HSE run on trigonal LaCu₃Sb₂ (P3̄m1) (remark: doubtful: it includes the strain energy of another functional's geometry) finished: formation energy per atom = -0.54 eV atom⁻¹
PBEsol+DMFT run on tetragonal Y₂CoNi₄Si₃ (P4̄m2) finished: largest paramagnetic-state d-shell local moment at long times = 1.070 μB, highest instantaneous on-site magnetic moment of the d electrons = 1.662 μB, mass enhancement m*/m = 2.124
vdW-DF-C09 run on rhombohedral BaTiO₃ (R3m) finished: calculated energy gap = 2.17 eV; vs measured: BaTiO3 (P4mm): band gap = 3.4 eV
rev-vdW-DF2 run on GeIBr2 (C2/m), at 1 GPa (remark: doubtful) finished: directionally averaged hole effective mass (harmonic mean) = 2.027 m0